Task: estimate the r2SCAN+SOC result for neutral V_La (17-fold site) in La2RhPtZn4 (Amm2) (32-atom supercell, elemental reference states) (remark: doubtful: it includes the strain energy of another functional's geometry).
Answer: ΔE_f 3.6 eV

Q: What does optPBE-vdW give for the (001) surface of IrPt (I41/amd) (3.9 Å film)?
A: The work function φ is 5.9 eV.

Task: estimate the DFT-r2SCAN result for neutral As_S (site 2 of 2) in Y8As3PS4 (R-3m) (32 atoms per supercell).
Answer: density of states within about 0.4 eV of the Fermi energy 0.293 states/eV per atom

Task: estimate the r2SCAN+rVV10 result for the (0 0 1) surface of NiSb2 (Pa-3) (6.2 Å slab) (remark: doubtful).
Answer: work function φ 4.5 eV

Q: What does WC give for the (0 0 1) surface of Hf4TiN4 (I4/m) (4.5 Å slab)?
A: The work function φ is 2.4 eV.

Task: estimate the DFT-HSE06 result for TiVCrMn (P4mm).
Answer: density of states within about 0.4 eV of the Fermi energy 0.820 states/eV per atom

Task: estimate the DFT-PBEsol result for the (1 1 0) surface of double perovskite Ba2CaTeO6 (5.9 Å slab).
Answer: surface energy σ 1.1 J/m^2

Task: estimate the DFT-HSE06 result for the (1 1 0) surface of Pd2Al (I4/mmm) (14.5 Å slab) (remark: doubtful: it includes the strain energy of another functional's geometry).
Answer: surface energy σ 1.5 J/m^2